Calculated properties

compound  system  method  remark  band position (harmonic approximation) [cm⁻¹]
OH-terminated amorphous SiO2 (4.1 OH nm⁻²)  band of the bend of OH bonded to Si (mixed with the motion of the slab's own bonds; the lower in wavenumber of 2 such; one mode per cell) at the reacting site before the step O-H* + SiCl4 → O-SiCl3* + HCl, 1.5 nm² supercell  rev-vdW-DF2  such values missed their lab check in r2SCAN+rVV10; one small patch, and a learned potential made the glass; less sure, as it couples to atoms that were held  817